First-principles data

r2SCAN+SOC predicts that Sc3Hf2TiIr6 (Cmmm) has a formation energy of -1.0 eV per atom.
PBEsol gives Sr2PtAuIn12 (I4/mmm) a formation energy of -0.3 eV per atom.
r2SCAN gives CdHgSe2 (P3m1) a formation energy of -0.5 eV per atom.
PBEsol predicts that InAl2NSb2 (Cm, #8) has a formation energy of -0.2 eV per atom.
PBEsol gives Fe4CoGa5 (P4/mmm, #123) a formation energy of -0.2 eV per atom.
r2SCAN predicts that IrMn (P4/mmm) has a formation energy of -0.3 eV per atom.
AM05 predicts that AgTi7 (Fm-3m, #225) (remark: doubtful: it includes the strain energy of another functional's geometry) has a formation energy of 0.1 eV per atom.
r2SCAN-L gives Li2NbVTe4 (P-6m2, #187) a formation energy of -0.7 eV per atom.